Simulation summary

GaAl2P3 (Cmc21), Cmc21 configuration, 56% heteroatomic pairs by DFT-PBE => energy relative to the Cm order 0.589 meV/atom
NbWCN (Pmn21) by r²SCAN+SOC (remark: doubtful: it includes the strain energy of another functional's geometry) => energy relative to the Cm order -12.55 meV/atom